Simulation summary

DFT (r2SCAN) predicts that the H–Ca complex (H_i–Ca_Al) in α-Al2O3 (net charge 0 e) has an Al Bader charge (one atom, 2.7 Å from the defect center) of 2.51 e, an O Bader charge (one atom, 2.7 Å from the defect center) of -1.66 e, an O Bader charge (one atom, 2.8 Å from the defect center) of -1.62 e, an O Bader charge (one atom, 3.3 Å from the defect center) of -1.67 e, a mean Bader charge per atom for 2 O atoms lying 3.4 Å from the defect center of -1.65 e and an Al Bader charge (one atom, 3.8 Å from the defect center) of 2.51 e.
r2SCAN on r2SCAN+rVV10 geometries gives an Al atom (bonded to H and 2 C, and to 2 O of the surface) of intact adsorbed AlHMe2 on hydroxylated monoclinic HfO2(-111), with 2.3 terminal OH and 2.3 bridging OH per nm² (coverage 0.76 per nm²) (remark: a bond of the surface opens) a ground-state Bader charge of Al of 2.38 e, a Bader charge on core-ionised Al, counting the hole's positive charge of 2.52 e and an adsorbate's uptake of Bader electrons in response to core ionisation (overstates the charge transfer) of 0.32.
DFT (r2SCAN) gives a K atom occupying an Al lattice site (KAl) in 2H-AlN (charge -2, atom: Al with 5 N at 1.92 to 2.19 Å, 4.6 Å from the defect) a ground-state Bader charge of Al of 2.42 e and an Al Bader charge variation ΔQ with respect to the perfect lattice of 0.02 e.
r2SCAN on r2SCAN+rVV10 geometries predicts that an Al atom (in CH3AlCl; bonded to C and Cl, and to 2 O of the surface) of reacted AlMe2Cl (split into CH3AlCl (on Ga and O) and CH3 (on Ga)) on β-Ga2O3 (010) surface without adsorbates (θ = 0.73 nm⁻²) (remark: the surface is metastable, as it has a lower form; other products may be lower) has a ground-state Bader charge of Al of 2.38 e, a Bader charge on core-ionised Al, counting the hole's positive charge of 2.62 e and an adsorbate's uptake of Bader electrons in response to core ionisation (overstates the charge transfer) of 0.29.